| Crystal | System | Theory | Remark | Harmonic frequency ω [cm⁻¹] |
|---|---|---|---|---|
| Q³ α-cristobalite SiO2(101) surface (4.9 SiOH nm⁻²) | band of the symmetric Si-O stretch of O bonded to two Si (mixed with the symmetric Si-O stretch of O bonded to C and Si; skeletal bend at Si bonded to four O; one mode per cell) at the reacting site after the step O-H* + Si(nPr)(OMe)3 → O-Si(OMe)3* + C3H8, 1.6 nm² cell | r2SCAN+rVV10 | such values missed their lab check in r2SCAN+rVV10; the product may have lower forms | 780 |